With r²SCAN, we obtain for a nitrogen atom occupying a sulfur lattice site in Hf2CS [R3m] (dopant: N, 6.25%) a density of states within about 0.4 eV of the Fermi energy of 0.100 states/eV per atom.
With r2SCAN+SOC, we obtain for Y2Ge [P31m] a density of states within about 0.4 eV of the Fermi energy of 1.088 states/eV per atom.
With r²SCAN, we obtain for a lutetium atom occupying an iridium lattice site in A15 Nb3Ir (dopant: Lu, 12.5%) a density of states within about 0.4 eV of the Fermi energy of 0.760 states/eV per atom.
Calculations on Ca substituting for Pd in delta-Pd2Al3 [P-3m1] (1 in 18) with GGA-PBEsol yield a density of states within about 0.4 eV of the Fermi energy of 0.255 states/eV per atom.
With GGA-PBEsol, we obtain for Ti3Ru4Al [Pmmm] a density of states within about 0.4 eV of the Fermi energy of 0.413 states/eV per atom.
With GGA-PBEsol, we obtain for a neutral antimony vacancy in Sc10Ga3Sb3 [P-62m] (32 atoms per supercell) a density of states within about 0.4 eV of the Fermi energy of 0.900 states/eV per atom.
Calculations on Nb6FeRh [Pm-3] with mBEEF yield a density of states within about 0.4 eV of the Fermi energy of 0.781 states/eV per atom.
Calculations on an antimony atom occupying a tin lattice site in ZrPt6Sn [P4/mmm] (substituted fraction x = 1/4) with GGA-PBEsol yield a density of states within about 0.4 eV of the Fermi energy of 0.332 states/eV per atom.
With GGA-PBEsol, we obtain for Ba3SrPt3 [R-3] a density of states within about 0.4 eV of the Fermi energy of 0.488 states/eV per atom.
With r²SCAN, we obtain for a neutral Te vacancy (site 2 of 2) in SrPdTe [P-6m2] (36-atom cell) a density of states within about 0.4 eV of the Fermi energy of 0.099 states/eV per atom.
Calculations on Mo substituting for W (3-fold site) in Nb2WAlC2 [P3m1] (1 in 8) with GGA-PBEsol (remark: doubtful: the cell may not be fully relaxed) yield a density of states within about 0.4 eV of the Fermi energy of 0.413 states/eV per atom.
With rVV10, we obtain for a neutral S vacancy (site 4 of 5) in Hf2TaS5Te [P3m1] (36-atom cell) a density of states within about 0.4 eV of the Fermi energy of 0.485 states/eV per atom.